First-principles data

Within optB86b-vdW, LiZrNiIn (P4222) is found to have a D(E) averaged from about 0.4 eV below to about 0.4 eV above EF of 0.688 states/eV per atom.